Calculated properties

| Formula | Symmetry | Method | Remark | Result |
|---|---|---|---|---|
| Ba1 Co1 La2 | R3m | BEEF-vdW | - | electronic density of states near the Fermi level (within about 0.2 eV) 1.049 states/eV per atom; ⟨vF⟩ 2.665 10⁵ m/s |
| Ni1 Ru2 | C2/c | DFT-r2SCAN | - | electronic density of states near the Fermi level (within about 0.2 eV) 1.003 states/eV per atom; ρ0λ averaged over transport directions 9.764 10⁻¹⁶ Ω m² |
| Ge1 Pt1 Te1 | Pmn2_1 | WC | - | electronic density of states near the Fermi level (within about 0.2 eV) 0.172 states/eV per atom |
| Ga4 Ti2 Y1 | I4/mmm | LDA (VWN) | doubtful: the average over energy may be far from the value at the Fermi level itself, and can even change the other way | electronic density of states near the Fermi level (within about 0.2 eV) 0.824 states/eV per atom |